First-principles data

* Sr-Au-Cu compound Sr$_{3}$Au$_{4}$Cu$_{2}$ (space group C2/m), neutral O at an interstitial site (O$_{\mathrm{i}}$), calculated in a cell of 27 atoms: LDA near-Fermi-level density of states (DOS, window half-width ≈ 0.4 eV) 0.340 states/eV per atom
* RbScS$_{2}$ (rubidium scandium sulfide), (11$\bar{2}$0) surface slab, approximately 10 Å thick: GGA-PBEsol electron affinity 2.63 eV
* Hf-Co-Al compound HfCoAl$_{5}$ (space group P4/mmm): SCAN near-Fermi-level density of states (DOS, window half-width ≈ 0.4 eV) 0.331 states/eV per atom
* Sc$_{2}$Ir$_{6}$B (scandium iridium boride) (space group Fm$\bar{3}$m), (111) surface plane, slab thickness = 18.4 Å: GGA-PBEsol surface energy γ 2.71 J/m²
* Cr3Au5 (space group Cmmm), Mo substituting for Cr (next to 8 Au and 4 Cr), 1 in 12: GGA-PBEsol (remark: not the ground state; doubtful) near-Fermi-level density of states (DOS, window half-width ≈ 0.4 eV) 0.790 states/eV per atom, near-E$_{F}$ spin polarization 35.40 %, total magnetization of the cell 40.85 μ_B, largest single-site spin moment (m$_{max}$) 3.597 μ_B
* Sc2ZnAl3 (space group R-3m): LDA near-Fermi-level density of states (DOS, window half-width ≈ 0.4 eV) 0.685 states/eV per atom
* Ti-Mo-Co compound Ti$_{4}$MoCo$_{3}$ (space group P4/mmm), Hf incorporated on the Ti sublattice (HfTi) (next to 4 Co, 4 Mo and 6 Ti), 1-in-16 replacement: PET-MAD-S 1.6 (machine-learned potential) ΔE$_{sub}$ 0.36 eV
* Hf$_{4}$Ta$_{2}$Al$_{3}$C$_{3}$ (hafnium tantalum aluminum carbide) (space group C2/c), neutral vacant Al site (VAl) (8-fold site), calculated in a cell of 24 atoms: GGA-PBEsol near-Fermi-level density of states (DOS, window half-width ≈ 0.4 eV) 0.460 states/eV per atom
* KTlPb$_{2}$Br$_{6}$ (potassium thallium lead bromide) (space group R3), Sb incorporated on the Pb sublattice (SbPb) (site 1 of 2), 1-in-6 replacement: r²SCAN total magnetization of the cell 1 μ_B, largest single-site spin moment (m$_{max}$) 0.435 μ_B
* CaYS$_{2}$ (calcium yttrium sulfide) (space group P6$_{3}$/mmc): r²SCAN lattice parameter a 3.907 Å, c 13.37 Å, crystallographic density D$_{x}$ 3.630 g/cm3, mean distance to the closest neighbouring atom 2.787 Å, min. internuclear distance 2.766 Å
* Mg-In-Bi compound Mg$_{14}$InBi (space group P$\bar{6}$m2), neutral vacant Mg site (VMg) (next to 12 Mg), 48-site supercell, all Δμ = 0 relative to the elemental phases: HSE06 (remark: doubtful: it includes the strain energy of another functional's geometry) defect formation energy 0.75 eV
* W (tungsten): vdW-DF3-opt2 bulk modulus K 313 GPa; vs expt.: bulk modulus = 310 GPa (bcc, 298 K)
* Ca-Pt-Al compound CaPtAl (space group Pnma), (100) surface plane, slab thickness = 3.5 Å: HSEsol calculated band gap 0.00 eV
* W-Mo compound W$_{7}$Mo$_{5}$ (space group Cmmm), neutral vacant W site (VW) (site 3 of 3), 24-atom host supercell, W-rich regime: HSE06 (remark: doubtful: it includes the strain energy of another functional's geometry) defect formation energy 4.10 eV
* Pd-Ag-Bi compound Pd$_{9}$AgBi$_{2}$ (space group P4/mmm), Co incorporated on the Pd sublattice (CoPd) (site 2 of 4), 1-in-18 replacement: r²SCAN (remark: doubtful) ΔE$_{sub}$ 0.99 eV
* ZrSnO$_{4}$ (zirconium tin oxide) (space group I4$_{1}$/a): r²SCAN heat of formation -2.73 eV/atom
* WRhPtNi (space group I-4m2), Zn substituting for Pt, 1 in 8: r²SCAN ΔE$_{sub}$ 0.91 eV
* CaLa$_{2}$Te$_{3}$ (calcium lanthanum telluride) (space group P$\bar{3}$m1), (10$\bar{1}$0) surface plane, slab thickness = 3.9 Å: HSE06 calculated band gap 0.00 eV
* Hf-V-Sn compound HfV$_{6}$Sn$_{6}$ (space group P6/mmm), (10$\bar{1}$1) surface plane, slab thickness = 8.3 Å: GGA-PBEsol surface energy γ 1.57 J/m²
* B$_{2}$Ga$_{3}$P$_{3}$Sb$_{2}$ (11$\bar{2}$0) (space group R3m), slab thickness = 5.6 Å: r²SCAN+SOC IP 5.00 eV
* RuIrCo4 (space group Amm2), (010) surface, 3.9 Å film: r²SCAN (remark: doubtful: it includes the strain energy of another functional's geometry) surface energy γ 2.69 J/m²
* Rb-Bi compound Rb$_{3}$Bi, (110) surface slab, about 10 Å thick, with sodium in place of the outermost rubidium: LDA (remark: doubtful) E$_{vac}$ − E$_{F}$ 3.24 eV
* Mn-Fe-Zn compound MnFe$_{14}$Zn (space group Cmmm), neutral vacant Fe site (VFe) (site 1 of 6), calculated in a cell of 32 atoms: GGA-PBEsol near-Fermi-level density of states (DOS, window half-width ≈ 0.4 eV) 1.067 states/eV per atom, near-E$_{F}$ spin polarization 22.20 %, total magnetization of the cell 60.06 μ_B, largest single-site spin moment (m$_{max}$) 2.372 μ_B
* Sc-Zr-Au compound ScZr$_{2}$Au$_{6}$ (space group C2/m), (010) surface plane, slab thickness = 7.7 Å: HISS E$_{vac}$ − E$_{F}$ 4.57 eV